DFT results

Within PBEsol on r2SCAN geometries, Cr on Ru's site at the top of the slip by 1/3[-12-10] on (10-10) in Ru [P63/mmc] (remark: not checked against measurements; the reference site may not be converged; this method finds another magnetic state) is found to have a ΔE_seg (site adjacent to the fault plane, nearest position, negative = segregation favored) of 0.105 eV and an E_seg at the most stable site near the fault, negative for binding of -0.167 eV.
Sn replacing Mo at the coherent twin interface with (112) twin plane in Mo [Im-3m, No. 229] was studied in PBEsol on r2SCAN geometries (remark: not checked against measurements), where its ΔE_seg (site adjacent to the fault plane, nearest position, negative = segregation favored) equals -0.206 eV.
Interstitial Li atom at an intrinsic stacking fault (ISF) on (111) in BN [F-43m, No. 216] (charge state +1) was studied in PBEsol on r2SCAN geometries (remark: not checked against measurements), where its minimum segregation energy over sites in the planar fault, for the side of the polar fault on which the defect has the lower energy, negative if bound to the fault equals -0.655 eV.
Within PBEsol on rescaled r2SCAN geometries (VASP), Si on Ag's site at the intrinsic stacking fault on (111) in Ag [Fm-3m] (remark: not checked against measurements) is found to have a ΔE_seg (site adjacent to the fault plane, nearest position, negative = segregation favored) of -0.059 eV.
N_Si at the (111) extrinsic stacking fault in SiC [F-43m, No. 216] (charge state +1) was studied in HSE06 on r2SCAN geometries (remark: not checked against measurements), where its dopant segregation energy at the site closest to the fault plane, taken from the side of the polar fault with the lower dopant energy, negative values meaning segregation is favored equals 0.142 eV and its minimum segregation energy over sites near the planar fault, for the side of the polar fault on which the defect has the lower energy, negative if bound to the fault equals -0.006 eV.
Germanium on an iridium site at an antiphase domain boundary lying on (110) in IrAl [Pm-3m, No. 221] (1/2[1-11] shift, after a sideways translation away from the ideal geometry) was studied in RPBE on r2SCAN geometries (remark: not checked against measurements), where its ΔE_seg (site adjacent to the fault plane, nearest position, negative = segregation favored) equals -0.966 eV.
Interstitial H at the (111) extrinsic stacking fault in GaAs [F-43m, No. 216] (charge state +1) was studied in r2SCAN (VASP) (remark: not checked against measurements; uncertain by about 0.005 eV from the potential step across the fault), where its ΔE_seg (most stable site in or adjacent to the polar fault vs. the side where the guest is lower in energy, < 0 if bound) equals -0.055 eV.
Within RPBE on r2SCAN geometries, Nb_Ti at the (0001) I2 stacking fault in Ti [P63/mmc, No. 194] (remark: not checked against measurements) is found to have a ΔE_seg (site adjacent to the fault plane, nearest position, negative = segregation favored) of -0.179 eV.
As substituting for Cu at the unstable stacking fault for 1/2[1-10] slip on (110) in Cu [Fm-3m, No. 225] was studied in r²SCAN (remark: not checked against measurements), where its ΔE_seg (site adjacent to the fault plane, nearest position, negative = segregation favored) equals -0.404 eV.
Substitutional In on the Zn site at the (10-10) IDB* in ZnO [P63mc, No. 186] (charge state +1) was studied in HSE06 on r2SCAN geometries (remark: not checked against measurements), where its ΔE_seg (site adjacent to the fault plane, nearest position, negative = segregation favored) equals 0.036 eV and its E_seg at the most stable site near the fault, negative for binding equals -0.029 eV.
Within r²SCAN, Al on Cd's site at the intrinsic stacking fault on (111) in CdTe [F-43m] (charge +1) (remark: not checked against measurements) is found to have a dopant segregation energy at the site closest to the fault plane, taken from the side of the polar fault with the lower dopant energy, negative values meaning segregation is favored of 0.012 eV and a minimum segregation energy over sites near the planar fault, for the side of the polar fault on which the defect has the lower energy, negative if bound to the fault of 0.000 eV.
Within r2SCAN+rVV10 on rescaled rev-vdW-DF2 geometries, Si substituting for one Co atom at a depth of 0.9 Å in Co/Si-terminated CoSi(100) (structural relaxation displaces silicon from the site) (remark: the same calculation in rev-vdW-DF2 missed its lab check on pure metals; the slab may have a lower magnetic state) is found to have a solute segregation energy (zero at the corresponding site 4.3 Å deep, negative where this site is more stable) of -1.81 eV.
Within RPBE on r2SCAN geometries, Cr_Au at the (111) intrinsic stacking fault in Au [Fm-3m, No. 225] (remark: not checked against measurements) is found to have a ΔE_seg (site adjacent to the fault plane, nearest position, negative = segregation favored) of 0.032 eV and an E_seg at the most stable site near the fault, negative for binding of 0.001 eV.
Carbon on an indium site at an antiphase domain boundary lying on (110) in InP [F-43m, No. 216] (after a lateral shift from the ideal structure, charge state +1) was studied in HSE06 on r2SCAN geometries (remark: not checked against measurements; the reference site may not be converged), where its ΔE_seg (site adjacent to the fault plane, nearest position, negative = segregation favored) equals -0.977 eV.
Interstitial He at the I3 (T2) stacking fault on (0001) in Ge [P63/mmc, No. 194] (charge state 0) was studied in PBEsol on rescaled r2SCAN geometries (VASP) (remark: not checked against measurements), where its E_seg at the lowest-energy site in or beside the fault (negative means bound) equals -0.006 eV.
Cr substituting for Ti at the unstable stacking fault for 1/2[1-10] slip on (110) in TiN [Fm-3m, No. 225] was studied in PBEsol on r2SCAN geometries (remark: not checked against measurements; this method finds another magnetic state), where its ΔE_seg (site adjacent to the fault plane, nearest position, negative = segregation favored) equals -0.442 eV.
Os substituting for Rh at the unstable stacking fault for 1/6[11-2] slip on (111) in Rh [Fm-3m, No. 225] was studied in r²SCAN (remark: not checked against measurements), where its ΔE_seg (site adjacent to the fault plane, nearest position, negative = segregation favored) equals 0.097 eV, its E_seg at the most stable site near the fault, negative for binding equals -0.057 eV and its change in fault energy per 1% of sites, estimated for a dilute random solid solution equals 1.6 mJ/m².
Within RPBE on rescaled rev-vdW-DF2 geometries, Br in place of one Ir atom 0.6 Å below the Si-terminated IrSi(011) surface (axes b < a < c, Br relaxes off the site) (remark: the same calculation in rev-vdW-DF2 missed its lab check on pure metals; metastable, as the impurity lies lower away from the site; reference state: a whole plane shifted sideways, so it may depend on the slab's size; reference state: metastable, as a structure with a displaced host atom lies lower) is found to have a solute segregation energy (zero at the corresponding site 3.5 Å deep, negative where this site is more stable) of -3.89 eV.
Cd replacing Ir at the coherent twin interface with (111) twin plane in Ir [Fm-3m, No. 225] was studied in r²SCAN (remark: not checked against measurements), where its ΔE_seg (site adjacent to the fault plane, nearest position, negative = segregation favored) equals -0.169 eV.
Within r²SCAN, manganese on an aluminum site at an antiphase domain boundary lying on (111) in Al3Sc [Pm-3m, No. 221] (R = 1/2[1-10]) (remark: not checked against measurements) is found to have a ΔE_seg (site adjacent to the fault plane, nearest position, negative = segregation favored) of 0.050 eV, an E_seg at the most stable site near the fault, negative for binding of -0.414 eV and a change in fault energy per 1% of sites, estimated for a dilute random solid solution of -0.7 mJ/m².
Within PBEsol on r2SCAN geometries, platinum on a rhodium site at an antiphase domain boundary lying on (110) in RhAl [Pm-3m, No. 221] (1/2[1-11] shift, after a sideways translation away from the ideal geometry) (remark: not checked against measurements) is found to have a ΔE_seg (site adjacent to the fault plane, nearest position, negative = segregation favored) of -0.709 eV.
As_Pt at the (111) intrinsic stacking fault in Pt [Fm-3m, No. 225] was studied in r²SCAN (remark: not checked against measurements; a lower structure may be missing; may be too low, as whole planes slid), where its ΔE_seg (site adjacent to the fault plane, nearest position, negative = segregation favored) equals -0.870 eV.
Ta on Zr's site at the I2 stacking fault on (0001) in Zr [P63/mmc] was studied in RPBE on r2SCAN geometries (remark: not checked against measurements), where its ΔE_seg (site adjacent to the fault plane, nearest position, negative = segregation favored) equals -0.112 eV.
Ni2Si(100) (δ phase, Ni termination) with Sb on one top-plane Ni site (indexed with b < a < c) was studied in rev-vdW-DF2 (remark: this method missed its lab check on pure metals; reference state: run without spin, though it may be magnetic), where its solute segregation energy (zero at the corresponding site 4.4 Å deep, negative where this site is more stable) equals -4.13 eV.
Within PBEsol on rescaled r2SCAN geometries (VASP), sulfur on an antimony site at an antiphase domain boundary lying on (110) in GaSb [F-43m, No. 216] (charge state +1) (remark: not checked against measurements) is found to have a ΔE_seg (site adjacent to the fault plane, nearest position, negative = segregation favored) of 0.326 eV and an E_seg at the most stable site near the fault, negative for binding of -0.039 eV.
Al_Ga at the (111) intrinsic stacking fault in GaN [F-43m, No. 216] (charge state 0) was studied in PBEsol on r2SCAN geometries (remark: not checked against measurements), where its ΔE_seg (site adjacent to the fault plane, nearest position, negative = segregation favored) equals -0.013 eV.
Within PBEsol on r2SCAN geometries, magnesium on an aluminum site at an antiphase domain boundary lying on (112) in RuAl [Pm-3m, No. 221] (1/2[11-1] shift, after a sideways translation away from the ideal geometry) (remark: not checked against measurements) is found to have a ΔE_seg (site adjacent to the fault plane, nearest position, negative = segregation favored) of -0.518 eV.
Zr in place of one Ni atom 1.7 Å below the Ni/Si-terminated NiSi(111) surface (axes b < a < c, Zr relaxes off the site) was studied in rev-vdW-DF2 (remark: this method missed its lab check on pure metals; a whole plane shifted sideways, so it may depend on the slab's size; metastable, as a structure with a displaced host atom lies lower; reference state: metastable, as a structure with a displaced host atom lies lower), where its solute segregation energy (zero at the corresponding site 4.0 Å deep, negative where this site is more stable) equals -1.25 eV.
C on N's site at the I1 stacking fault on (0001) in AlN [P63mc] (charge -1) was studied in PBEsol on r2SCAN geometries (remark: not checked against measurements), where its dopant segregation energy at the site closest to the fault plane, taken from the side of the polar fault with the lower dopant energy, negative values meaning segregation is favored equals 0.019 eV and its minimum segregation energy over sites near the planar fault, for the side of the polar fault on which the defect has the lower energy, negative if bound to the fault equals 0.006 eV.
Cd_Re at the (0001) I2 stacking fault in Re [P63/mmc, No. 194] was studied in PBEsol on r2SCAN geometries (remark: not checked against measurements; the reference site may not be converged), where its ΔE_seg (site adjacent to the fault plane, nearest position, negative = segregation favored) equals 0.012 eV and its E_seg at the most stable site near the fault, negative for binding equals -0.031 eV.
Within r²SCAN, interstitial H at the coherent twin boundary on (112) in Ta [Im-3m] (after sliding sideways from the ideal structure) (remark: not checked against measurements) is found to have a ΔE_seg, most favourable site in the fault, negative values favouring segregation of 0.039 eV and an E_seg at the most stable site near the fault, negative for binding of 0.038 eV.
P replacing Si at a stacking fault with (110) fault plane in WSi2 [I4/mmm, No. 139] (R = 1/4[1-11]) was studied in RPBE on r2SCAN geometries (remark: not checked against measurements), where its ΔE_seg (site adjacent to the fault plane, nearest position, negative = segregation favored) equals 0.197 eV and its E_seg at the most stable site near the fault, negative for binding equals 0.032 eV.